ωB97M-V/SMD//B3LYP-D4 predicts that the second transition state for cleavage of the Ge–Si bond in the SiGe cluster model Ge(SiH₃)(OH)₂-SiH₃ by OH⁻ in water (4 further explicit waters, etchant at 1 mol/L, associative path; at this point: Ge-Si breaks) has a Wiberg bond order (WBO) of the germanium–silicon bond to the leaving group of 0.20, an IAO charge on the central Ge atom of 1.24 e and an IAO charge q(Si) of the leaving atom of -0.26 e.
ωB97M-V/SMD//B3LYP-D4 predicts that the transition state in the aqueous cleavage of the Ge-Si bond of GeH2(SiH3)-SiH3 (a cluster model of SiGe) by HF2⁻ (1 further explicit water, etchant at 1 mol/L, direct path with no adduct; at this point: Si-F forms, Ge-F forms, Ge-Si breaks and H transfer) has a Wiberg bond order (WBO) of the germanium–silicon bond to the leaving group of 0.10, an IAO charge on the central Ge atom of 0.66 e, an IAO charge q(Si) of the leaving atom of -0.01 e and a Wiberg bond index (WBI) for the incipient Ge–F bond of 0.52.